Formula & Space group & Case & Functional & Remark & Result \\
\hline
Al2 Te1 Ti4 & P4/nmm & - & DFT-r2SCAN & - & ⟨γ⟩_Wulff 1.08 J/m²; percentage of total facet area from the dominant form in the equilibrium morphology 46 %; flatness of the minimum-surface-energy crystal shape 2.04; elongation of the equilibrium crystal shape 1; sphericity of the equilibrium crystal shape 0.83; E_f of a 5 nm nanoparticle -0.314 eV atom⁻¹ \\
Cs1 Mg4 P3 & P4/mmm & - & r2SCAN+rVV10 & - & ⟨γ⟩_Wulff 0.56 J/m²; percentage of total facet area from the dominant form in the equilibrium morphology 57 %; flatness of the minimum-surface-energy crystal shape 2.07; elongation of the equilibrium crystal shape 1; sphericity of the equilibrium crystal shape 0.84; E_f of a 5 nm nanoparticle -0.689 eV atom⁻¹ \\
Pd2 Ta1 & Immm & - & DFT-r2SCAN & - & ⟨γ⟩_Wulff 2.22 J/m²; percentage of total facet area from the dominant form in the equilibrium morphology 30 %; flatness of the minimum-surface-energy crystal shape 1.04; elongation of the equilibrium crystal shape 1.04; sphericity of the equilibrium crystal shape 0.95; E_f of a 5 nm nanoparticle -0.182 eV atom⁻¹ \\
vanadium(II) fluoride & Pnma & - & DFT-r2SCAN & - & ⟨γ⟩_Wulff 0.73 J/m²; percentage of total facet area from the dominant form in the equilibrium morphology 41 %; flatness of the minimum-surface-energy crystal shape 1.37; elongation of the equilibrium crystal shape 1.2; sphericity of the equilibrium crystal shape 0.90; E_f of a 5 nm nanoparticle -2.911 eV atom⁻¹ \\
Mo2 N10 Ta7 Tl1 & P-6m2 & - & r2SCAN+rVV10 & with most of the surface rearranged & ⟨γ⟩_Wulff 0.30 J/m²; percentage of total facet area from the dominant form in the equilibrium morphology 93 %; flatness of the minimum-surface-energy crystal shape 24.73; elongation of the equilibrium crystal shape 1; sphericity of the equilibrium crystal shape 0.26 \\
Ca3N2 & C2/m & - & DFT-r2SCAN & - & ⟨γ⟩_Wulff 0.65 J/m²; percentage of total facet area from the dominant form in the equilibrium morphology 43 %; flatness of the minimum-surface-energy crystal shape 1.96; elongation of the equilibrium crystal shape 1.04; sphericity of the equilibrium crystal shape 0.84; E_f of a 5 nm nanoparticle -0.770 eV atom⁻¹ \\
Ba2 N1 O8 S1 Ta7 & P4/nmm & - & DFT-r2SCAN & - & ⟨γ⟩_Wulff 0.59 J/m²; percentage of total facet area from the dominant form in the equilibrium morphology 72 %; flatness of the minimum-surface-energy crystal shape 5.26; elongation of the equilibrium crystal shape 1; E_f of a 5 nm nanoparticle -2.238 eV atom⁻¹ \\
Ga1 In1 O8 Zn5 & P2_1/m & - & DFT-r2SCAN & - & ⟨γ⟩_Wulff 0.66 J/m²; percentage of total facet area from the dominant form in the equilibrium morphology 59 %; flatness of the minimum-surface-energy crystal shape 2.7; elongation of the equilibrium crystal shape 1.01; sphericity of the equilibrium crystal shape 0.74; E_f of a 5 nm nanoparticle -1.672 eV atom⁻¹ \\
B8 Cd4 Sn1 Zr5 & R3m & - & DFT-PBEsol & - & ⟨γ⟩_Wulff 1.32 J/m²; percentage of total facet area from the dominant form in the equilibrium morphology 56 %; flatness of the minimum-surface-energy crystal shape 3.1; elongation of the equilibrium crystal shape 1; sphericity of the equilibrium crystal shape 0.76; E_f of a 5 nm nanoparticle -0.575 eV atom⁻¹ \\
Fe1 Hg1 Ti2 & P4/nmm & - & DFT-r2SCAN & - & ⟨γ⟩_Wulff 1.06 J/m²; percentage of total facet area from the dominant form in the equilibrium morphology 49 %; elongation of the equilibrium crystal shape 1 \\
barium ruthenate & P6_3/mmc & - & DFT-r2SCAN & - & ⟨γ⟩_Wulff 0.71 J/m²; percentage of total facet area from the dominant form in the equilibrium morphology 70 %; flatness of the minimum-surface-energy crystal shape 1; elongation of the equilibrium crystal shape 2.35; sphericity of the equilibrium crystal shape 0.85; E_f of a 5 nm nanoparticle -1.925 eV atom⁻¹ \\
O12 Pb5 Tc2 & C2/c & - & DFT-r2SCAN & - & ⟨γ⟩_Wulff 0.19 J/m²; percentage of total facet area from the dominant form in the equilibrium morphology 62 %; flatness of the minimum-surface-energy crystal shape 1.6; elongation of the equilibrium crystal shape 1.36; E_f of a 5 nm nanoparticle -1.380 eV atom⁻¹ \\
O32 Rh16 Sr5 & Cm & - & DFT-r2SCAN & - & ⟨γ⟩_Wulff 0.61 J/m²; percentage of total facet area from the dominant form in the equilibrium morphology 67 %; flatness of the minimum-surface-energy crystal shape 4.03; elongation of the equilibrium crystal shape 1.13; E_f of a 5 nm nanoparticle -1.226 eV atom⁻¹ \\
Cs1 Ge4 Ni4 Sc16 Te16 & P-6m2 & - & r2SCAN+rVV10 & - & ⟨γ⟩_Wulff 0.34 J/m²; percentage of total facet area from the dominant form in the equilibrium morphology 75 %; flatness of the minimum-surface-energy crystal shape 5.18; elongation of the equilibrium crystal shape 1; sphericity of the equilibrium crystal shape 0.59; E_f of a 5 nm nanoparticle -1.135 eV atom⁻¹ \\
As1 Te4 Ti1 & Cm & - & vdW-DF-cx & - & ⟨γ⟩_Wulff 0.39 J/m²; percentage of total facet area from the dominant form in the equilibrium morphology 38 %; flatness of the minimum-surface-energy crystal shape 1.76; elongation of the equilibrium crystal shape 1.49; sphericity of the equilibrium crystal shape 0.83; E_f of a 5 nm nanoparticle -0.263 eV atom⁻¹ \\
Bi12 O20 Ta1 & I23 & - & r2SCAN+rVV10 & - & ⟨γ⟩_Wulff 0.61 J/m²; flatness of the minimum-surface-energy crystal shape 1; elongation of the equilibrium crystal shape 1; sphericity of the equilibrium crystal shape 0.96; E_f of a 5 nm nanoparticle -1.420 eV atom⁻¹ \\
marcasite FeTe2 & Pnnm & - & DFT-r2SCAN & - & ⟨γ⟩_Wulff 0.77 J/m²; percentage of total facet area from the dominant form in the equilibrium morphology 60 %; flatness of the minimum-surface-energy crystal shape 1.15; elongation of the equilibrium crystal shape 1.17; sphericity of the equilibrium crystal shape 0.88; E_f of a 5 nm nanoparticle 0.074 eV atom⁻¹ \\
Ga2 Ge1 O5 & P-6 & - & DFT-r2SCAN & - & ⟨γ⟩_Wulff 0.64 J/m²; percentage of total facet area from the dominant form in the equilibrium morphology 78 %; flatness of the minimum-surface-energy crystal shape 1; elongation of the equilibrium crystal shape 3.29; sphericity of the equilibrium crystal shape 0.79; E_f of a 5 nm nanoparticle -1.839 eV atom⁻¹ \\
AgSbTeO6 & P-31c & face: (0 0 1) & DFT-r2SCAN & - & ⟨γ⟩_Wulff 0.65 J/m²; percentage of total facet area from the dominant form in the equilibrium morphology 46 %; flatness of the minimum-surface-energy crystal shape 2.77; elongation of the equilibrium crystal shape 1; sphericity of the equilibrium crystal shape 0.79; E_f of a 5 nm nanoparticle -0.992 eV atom⁻¹ \\
Hf8 N1 & P2/m & face: (0 0 1) & DFT-r2SCAN & - & ⟨γ⟩_Wulff 2.05 J/m²; percentage of total facet area from the dominant form in the equilibrium morphology 17 %; flatness of the minimum-surface-energy crystal shape 1.04; elongation of the equilibrium crystal shape 1.03; sphericity of the equilibrium crystal shape 0.95; E_f of a 5 nm nanoparticle -0.136 eV atom⁻¹ \\
CdSiAs2 & P-4m2 & face: (0 0 1) & r2SCAN+rVV10 & - & ⟨γ⟩_Wulff 0.63 J/m²; percentage of total facet area from the dominant form in the equilibrium morphology 59 %; flatness of the minimum-surface-energy crystal shape 1; elongation of the equilibrium crystal shape 1.02; sphericity of the equilibrium crystal shape 0.95; E_f of a 5 nm nanoparticle 0.029 eV atom⁻¹ \\
elpasolite K2NaCrF6 & - & - & r2SCAN+U & - & ⟨γ⟩_Wulff 0.55 J/m²; percentage of total facet area from the dominant form in the equilibrium morphology 46 %; flatness of the minimum-surface-energy crystal shape 1; elongation of the equilibrium crystal shape 1; sphericity of the equilibrium crystal shape 0.96; E_f of a 5 nm nanoparticle -3.093 eV atom⁻¹ \\
Ta5 Te2 Tl2 & I4/mmm & - & DFT-PBEsol & - & ⟨γ⟩_Wulff 0.43 J/m²; percentage of total facet area from the dominant form in the equilibrium morphology 75 %; flatness of the minimum-surface-energy crystal shape 5.8; elongation of the equilibrium crystal shape 1; E_f of a 5 nm nanoparticle 0.004 eV atom⁻¹ \\
Au6 Cu18 In1 Te1 & Amm2 & - & DFT-r2SCAN & - & ⟨γ⟩_Wulff 0.55 J/m²; percentage of total facet area from the dominant form in the equilibrium morphology 70 %; flatness of the minimum-surface-energy crystal shape 4.58; elongation of the equilibrium crystal shape 1; sphericity of the equilibrium crystal shape 0.64; E_f of a 5 nm nanoparticle 0.064 eV atom⁻¹ \\
Fe2 O4 Sr1 & I422 & - & r2SCAN+U & - & ⟨γ⟩_Wulff 0.42 J/m²; percentage of total facet area from the dominant form in the equilibrium morphology 65 %; flatness of the minimum-surface-energy crystal shape 1; elongation of the equilibrium crystal shape 1.35; sphericity of the equilibrium crystal shape 0.86; E_f of a 5 nm nanoparticle -1.896 eV atom⁻¹ \\
vanadium monosulfide & Pmmn & - & DFT-r2SCAN & - & ⟨γ⟩_Wulff 0.80 J/m²; flatness of the minimum-surface-energy crystal shape 1.06; elongation of the equilibrium crystal shape 1.05; E_f of a 5 nm nanoparticle -1.091 eV atom⁻¹ \\
Cu1 Li1 O2 & C2/m & - & r2SCAN+U & - & ⟨γ⟩_Wulff 0.57 J/m²; percentage of total facet area from the dominant form in the equilibrium morphology 56 %; flatness of the minimum-surface-energy crystal shape 2.45; elongation of the equilibrium crystal shape 1.97; sphericity of the equilibrium crystal shape 0.67; E_f of a 5 nm nanoparticle -1.184 eV atom⁻¹ \\
Al1 In1 K2 Se4 & I-42m & - & r2SCAN+rVV10 & - & ⟨γ⟩_Wulff 0.41 J/m²; percentage of total facet area from the dominant form in the equilibrium morphology 35 %; flatness of the minimum-surface-energy crystal shape 1; elongation of the equilibrium crystal shape 1.94; sphericity of the equilibrium crystal shape 0.90; E_f of a 5 nm nanoparticle -1.120 eV atom⁻¹ \\
Hf5 O9 S1 & P2_1/c & - & DFT-r2SCAN & - & ⟨γ⟩_Wulff 0.93 J/m²; percentage of total facet area from the dominant form in the equilibrium morphology 51 %; flatness of the minimum-surface-energy crystal shape 2.16; elongation of the equilibrium crystal shape 1.06; sphericity of the equilibrium crystal shape 0.77; E_f of a 5 nm nanoparticle -3.454 eV atom⁻¹ \\
silicon sesquioxide & R-3c & - & DFT-r2SCAN & with most of the surface rearranged & ⟨γ⟩_Wulff 1.38 J/m²; percentage of total facet area from the dominant form in the equilibrium morphology 36 %; flatness of the minimum-surface-energy crystal shape 1; elongation of the equilibrium crystal shape 1; sphericity of the equilibrium crystal shape 0.97; E_f of a 5 nm nanoparticle -2.423 eV atom⁻¹ \\
RbLa3Hf4Sb2Te2O24 & P-3 & - & DFT-r2SCAN & - & ⟨γ⟩_Wulff 0.63 J/m²; percentage of total facet area from the dominant form in the equilibrium morphology 66 %; flatness of the minimum-surface-energy crystal shape 3.57; elongation of the equilibrium crystal shape 1; E_f of a 5 nm nanoparticle -2.604 eV atom⁻¹ \\
Mn1 O3 Ra1 & P6_3/mmc & - & r2SCAN+U & - & ⟨γ⟩_Wulff 0.80 J/m²; percentage of total facet area from the dominant form in the equilibrium morphology 68 %; flatness of the minimum-surface-energy crystal shape 1; elongation of the equilibrium crystal shape 2.1; sphericity of the equilibrium crystal shape 0.86; E_f of a 5 nm nanoparticle -2.387 eV atom⁻¹ \\